Formula  Symmetry  Theory  Electron effective mass [mₑ]
LiHfPtIn  F-43m, No. 216  TASK  1.11